Simulation summary

Task: estimate the a mean-field microkinetic model on RPBE//rev-vdW-DF2 (worse than guessing on published processes) result for the NiSi film grown by thermal ALD from sequential Ni(CH2CHCH2)2 and SiH2Cl2 exposures, in that order, on Ni/Si-terminated NiSi(111) (doses: 10 Pa for 2 s then 100 Pa for 10 s, with 5 s purges) (remark: this model missed its lab check; growth from the precursor alone may be false; the model has no sink for the precursor's carbon, so any that stays limits growth; no growth of NiSi, with solid C favoured; that may be false, as this functional puts deposition too far uphill; not yet steady).
Answer: net growth per cycle (GPC) of Ni at 300 °C 0.015 atoms/nm² and net growth per cycle (GPC) of Si at 300 °C 0.00 atoms/nm²